We ran PBEsol on rescaled r2SCAN geometries on (111) cleavage with W replacing Cu atoms at the fracture plane in Cu [Fm-3m, cubic] (4.52 W per nm² or 1 per 4 primitive cells of the plane, neutral cell, cut between atomic planes 2.06 Å apart) (remark: the same calculation in r2SCAN missed its lab check; may be of another magnetic state) and found that its segregation energy per W atom from the bulk to the relaxed fracture surface (negative for an embrittler) is 0.42 eV and its change in relaxed work of separation ΔW_sep/W_sep,0 relative to the pure crystal is 9.2 %.